DFT results

With rVV10, we obtain for Mo4SSe7 (Pm) a m_h* (harmonic average over directions) of 0.965 m_e.
Calculations on ZnGeO3 (zinc metagermanate) (C2/c, No. 15) (+2.4% [001] uniaxial strain) with PBE+D3(BJ) (remark: doubtful) yield a m_h* (harmonic average over directions) of 5.153 m_e.
Calculations on Ga2ScBP4 (Pm, No. 6) (at 8 GPa) with PBE yield a m_h* (harmonic average over directions) of 0.582 m_e.
Calculations on ordered Mg0.25Zn0.75O (Pm, No. 6) with PBE+D3 yield a m_h* (harmonic average over directions) of 0.647 m_e.
With PBEsol, we obtain for TiZrBa2O6 (P4/mmm, No. 123) (under +2.4% shear between [100] and [001]) (remark: doubtful) a m_h* (harmonic average over directions) of 1.240 m_e.
With r2SCAN, we obtain for ordered In1.5Al0.5O3 (R3, No. 146) (biaxially strained by +1.5% in the (11-20) plane) (remark: doubtful) a m_h* (harmonic average over directions) of 2.402 m_e.
With PBE, we obtain for quartz (silica) (P3_221, No. 154) (at 1.5 GPa) (remark: doubtful) a m_h* (harmonic average over directions) of 3.188 m_e.
Calculations on an ultrathin sheet of Sb2SeTe2 (isotropic in-plane strain of +0.75%) with r2SCAN yield a m_h* (harmonic average over directions) of 0.312 m_e.
With PBE, we obtain for Hf2SrBaO6 (P4/mmm, No. 123) (constrained to the BaSrTi2O6 lattice) (remark: doubtful) a m_h* (harmonic average over directions) of 1.100 m_e.
Calculations on La2TiO5 (Pnma) (+1% biaxial strain in the (001) plane) with PBEsol yield a m_h* (harmonic average over directions) of 2.585 m_e, a total energy per atom referenced to zero strain of 1.535 meV/atom and a direction-averaged in-plane stress σ_ip (positive for tension) of 1.659 GPa.
Calculations on WO3 (tungsten(VI) oxide) (P4/nmm, No. 129) (biaxially strained by +0.75% in the (001) plane) with PBEsol (remark: doubtful) yield a m_h* (harmonic average over directions) of 1.677 m_e.
Calculations on InGaO3 (R3c, No. 161) with PBE yield a m_h* (harmonic average over directions) of 1.566 m_e.